Calculated properties

(001) superlattice composed of the perovskites SrTiO3 and SrZrO3, Pc phase at zero stress, repeating sequence of 1 and 3 cation layers by HSE06 on r2SCAN+rVV10 geometries (remark: not checked against measurements) → calculated E_gap 4.5 eV
a-In–Ga–Zn–O with cation ratio In:Ga:Zn = 1:4:1, Ga atom (neighbours O at 1.77, 1.87 and 1.90 Å; H at 1.74 Å; nearest metal Ga at 3.15 Å; 1.74 Å from the defect) at an O vacancy holding one H (charge +1; as H on metal; the missing O was bonded to 1 In and 2 Ga; nearest metals Ga at 1.8 Å, Ga at 1.9 Å, In at 2.4 Å, Ga at 3.2 Å and Ga at 3.5 Å) by r2SCAN ΔSCF (remark: not checked against measurements; a learned potential made the glass; without the cell's charged background, about 0.2 eV higher per unit of positive charge) → core-electron binding energy shift ΔCEBE of Ga 2p from the Ga mean in the defect-free film 0.37 eV
amorphous ternary oxide containing indium and gallium in a mole ratio of 1 to 5, O atom (bonded to 3 Ga at 1.83 to 2.30 Å), non-defective cell, melt-quench realization 6 by r2SCAN meta-GGA (remark: such values missed their lab check; a learned potential made the glass) → ¹⁷O quadrupolar coupling constant C_Q 5.56 MHz, electric field gradient asymmetry parameter 0.32
periclase (magnesia), Li_Mg-N_O, charge +1, spin 1/2, about C1 symmetry, nucleus: O with 5 Mg at 2.02 to 2.07 Å and 1 Li at 2.30 Å, 2.73 Å from the atom with the most spin by DD-PBE0 on HSE06 geometries (remark: this charge is never the stable one) → ¹⁷O Fermi contact term -4.24 MHz, anisotropic ¹⁷O hyperfine coupling constant b (A∥ = a + 2b) -4.08 MHz, ¹⁷O nuclear quadrupole coupling e²Qq/h 1.10 MHz, Voronoi atomic spin population ρ 0.021 electrons
the reaction CoCp2* → Co(cyclo[CCHCHCHCH])(Cp)* + H* on Co/Si-terminated CoSi(100) precovered with 3.8 I per nm², 1.56 nm² cell by harmonic transition-state theory on RPBE//rev-vdW-DF2 (remark: the search may have missed a lower arrangement of the layer; may be too fast, as any rise to the separated fragments isn't counted) → lg(k_fwd/s⁻¹) at 200 °C 10.3, lg(k_fwd/s⁻¹) at 300 °C 10.7, lg(k_fwd/s⁻¹) at 400 °C 11.0
diamond cubic elemental silicon, Ga_Si-In_Si, total spin moment of 0 μB in the 0 charge state and 1 μB in the -1 charge state by HISS → configuration-coordinate difference ΔQ between the q = 0 and q = -1 equilibrium geometries 2.67 amu^½ Å, peak atomic displacement for the 0/-1 charge-state pair 0.20 angstrom
gas-phase oxygen transfer Rh(MeCp) + N2O → RhO(MeCp) + N2 by ωB97X-D3(BJ) → ΔS_act at 298 K and 1 bar (triplet PES, separated reactants as reference) -149.6 J/(mol K), ΔZPE‡ relative to separated reactants (triplet path) -5.4 kJ/mol
α-cristobalite SiO2(101) with 4.9 single silanols per nm², O atom (in C4H12NO3Si; bonded to O and Si) of the adsorbed product of the step O-SiMe2(NMe2)* + O3 → O-SiMe(NMe2)(OOOMe)* (earlier: SiMe2(NMe2)2 binds at O-H and loses NMe2 as HNMe2), coverage 0.61 per nm² by HSE06 ΔSCF on r2SCAN+rVV10 geometries (remark: not checked against measurements; the product may have lower forms; less sure, as electrons probably drifted into a level that the hole pulls down) → BE(O 1s) − BE(O 1s, O bonded to O in O3 gas) -3.75 eV
vapor-phase abstraction reaction of Hf(CH3O)4 with fluorine atoms producing Hf(CH3O)3(HCHO) and HF by PBE0-D3(BJ)//ωB97X-D3(BJ) (remark: the same calculation in ωB97M-V missed its lab check on activation energies; the saddle lies below the separated products) → enthalpy of activation at 298 K (doublet pathway, from separated reactants) -185.2 kJ/mol
Bi diffusion along the Σ5 (210)[001] symmetric tilt grain boundary in fcc Ir by DFT (PBEsol) (remark: the same calculation in r2SCAN missed its lab check) → E_segr vs the solute in its ground-state site in bulk Ir (<0 = bound) -2.46 eV
clean GaN(10-10), strained by −1.5% in its plane, reaction NH3(g) → NH2* + H* (dissociative adsorption; NH2 goes to the Ga atom and H to the N atom) at two bonded surface atoms (bare Ga and bare N), 1.28 nm² cell by transition-state theory on RPBE//r2SCAN+rVV10 (remark: r2SCAN+rVV10 missed its lab check on barriers) → log10(k/s⁻¹) from the adsorbed state at 700 °C 9.4, log10(k/s⁻¹) from the adsorbed state at 900 °C 10.1, log10(k/s⁻¹) from the adsorbed state at 1100 °C 10.6
one H2S molecule on free-standing monolayer h-BN with a 13-atom hole of the three rings about one B, singly H-terminated at all 9 rim atoms by r2SCAN+rVV10 (remark: r2SCAN+rVV10 missed its lab check on the few such cases measured) → ΔE_ads in the physisorption well (negative when bound) -0.320 eV
AlAs (space group F-43m), Fe on Al's site at the Al core of the 90° Shockley partial, Burgers vector 1/6⟨112⟩, line along ⟨110⟩, glide plane (111), core structure: glide set, with the double-period reconstruction, one defect per 16.1 Å of line by HSE06 on r2SCAN geometries (remark: the same calculation in r2SCAN missed its lab check in Si; includes the potential of a charged line, which depends on the cell) → defect–dislocation interaction energy at EF = Eg/2 above the VBM, attraction counted as positive, charge +1 at the core and -1 in bulk 0.75 eV, segregation energy to the dislocation for charge state -1, sign chosen so that positive means attraction 0.06 eV
pristine Au(111), ordered monolayer of C6H6O (R-OH → RO* + ½ H2, R = phenyl), 2-molecule cell, 3.92 molecules/nm² by rev-vdW-DF2 (remark: this kind of calculation missed its lab check; without the herringbone reconstruction) → adlayer thickness from the outermost atom of the uncoated surface to that of the adsorbates, disregarding hydrogen 4.8 angstrom
gas-phase dissociative ionization e⁻ + Cr(CO)4(NMe3) → Cr(CO)4 + NMe3⁺ + 2 e⁻ by r2SCAN-D4//ωB97X-D3(BJ) (remark: not checked against measurements) → minimum energy thermochemically required for the reaction at 0 K 9.04 eV
a-In–Ga–Zn–O with cation ratio In:Ga:Zn = 2:3:1, Ga atom (bonded to 4 O; 2.98 Å from the defect) at an O vacancy holding one H (charge +1; as H on metal; the missing O was bonded to 1 In, 2 Ga and 1 Zn; nearest metals Ga at 2.0 Å, Zn at 2.1 Å, In at 2.3 Å, Ga at 2.4 Å and Ga at 3.4 Å) by LAK on r2SCAN geometries (remark: such values missed their lab check; a learned potential made the glass; includes a lasting rearrangement of the glass) → NQCC C_Q for Ga-71 -12.0 MHz